compound & symmetry & theory & static ε$_r$ \\
\hline
Cu(IO3)2 & P21 & r2SCAN and HSE06 & 7.9 \\
terbium calcium oxyborate (Ca$_4$TbO(BO$_3$)$_3$) & Cm & r2SCAN meta-GGA & 10.2 \\
Ca$_2$InMoO$_6$ & P2$_1$/c & r2SCAN+U and HSE06 & 23.3 \\
lithium hexafluoroniobate (LiNbF$_6$) & R-3 & r2SCAN meta-GGA & 6.5 \\